DFT results

Task: estimate the r²SCAN result for Ru5Nb4Mg in P4/mmm.
Answer: cell volume per atom 15.7 Å^3/atom

Q: What does r2SCAN+U+rVV10 give for VCs2Br4F2 in C2/m?
A: The electron band mass is 24.00 m_e.

Task: estimate the r²SCAN result for VCoRbSe3 in P2_1/m.
Answer: net magnetization 0.00 μB/atom

Q: What does r²SCAN give for barium yttrium oxide (BaY2O4) in Pnma?
A: The Ba 5p PDOS per atom integrated over occupied states is 5.9, the centre of gravity of the occupied Ba 5p states with respect to the top of the valence band is -10.61 eV, the Y 4d PDOS per atom integrated over occupied states is 1.2, the centre of gravity of the occupied Y 4d states with respect to the top of the valence band is -1.82 eV, the O 2p PDOS per atom integrated over occupied states is 5.1 and the centre of gravity of the occupied O 2p states with respect to the top of the valence band is -1.25 eV.

Q: What does r²SCAN give for In3ZnY4 in P4/mmm?
A: The mean Bader atomic volume of yttrium is 18.3 Å3, the mean Bader atomic volume of zinc is 27.2 Å3 and the mean Bader atomic volume of indium is 34.4 Å3.

Q: What does r²SCAN give for Rh2MoB4 in Immm?
A: The average partial charge on molybdenum by Bader partitioning is 1.15 e, the average partial charge on rhodium by Bader partitioning is -0.07 e and the average partial charge on boron by Bader partitioning is -0.25 e.

Task: estimate the r²SCAN result for ordered HfGe0.5Si0.5 in P2_1/m.
Answer: enthalpy of formation -0.78 eV/atom

Task: estimate the r²SCAN result for Al3Zn2Ag4 in C2/m.
Answer: DOS(E_F) 0.25 per eV per atom